When the (11-20) surface of LaCoPoO6 (P312) (5.2 Å film) is calculated with HISS, the net moment is 0.2 μB/atom.

When EuCuGa2 (Cmcm) is calculated with MACE-MPA-0 (machine-learned potential), the bulk modulus is 54 GPa.

We ran PBEsol on Ag₂MgSe₄Sn (I4̄2m) and found that its calculated band gap is 0.0 eV.

We ran HSE06 on a neutral V_Ge center (site 5 of 13) in Ge₁₃Sn (Cm) (supercell size: 42 atoms) and found that its calculated gap between filled and empty levels is 0.000 eV.

We ran HSE06 on a (110)-oriented Mo₄Nb₅ surface (I4/mmm) (d_slab = 13.6 Å) and found that its calculated band gap is 0.0 eV.

When the (11-20) surface of CdZn2S3 (R3m) (3.9 Å film) is calculated with vdW-DF2, the ionization energy is 6.5 eV.

When As₂SeTe₂ (R3̄m) is calculated with r²SCAN+D3(BJ), the mean electron mass is 0.10 m_e.

When a neutral V_Ni center (site 1 of 3) in Ni₇W (P6̄m2) (supercell size: 24 atoms) is calculated with r2SCAN, the mean outward shift of the defect site's first shell of neighbours is -0.016 Å and the largest shift of a host atom is 0.023 Å.

We ran PBEsol on a neutral Sb_Se center (site 1 of 4) in a sheet of InSb₅Se₄Te₅ (supercell size: 30 atoms) (remark: doubtful) and found that its work function is 4.8 eV.

When a neutral V_Yb center in Pt₂Yb (Fd3̄m) (supercell size: 24 atoms) is calculated with PBEsol, the density of states within about 0.4 eV of the Fermi level is 0.528 states/eV per atom.

We ran rVV10 on ScSe₄Te (C2/m) and found that its lowest optical phonon at the zone centre (negative if imaginary) is 57.98 cm⁻¹.

When HfAu5 (Cmmm) is calculated with r²SCAN+SOC (remark: doubtful: it includes the strain energy of another functional's geometry), the energy of formation is -0.3 eV/atom.